{"compound": "MgCuAl", "space_group": "Imma", "system": "at 5 GPa", "method": "DFT-PBEsol", "V/N [Å³ per atom]": 14.7}
{"compound": "CsPdO6Cl", "space_group": "P312", "method": "DFT-HSE06", "V/N [Å³ per atom]": 15.2}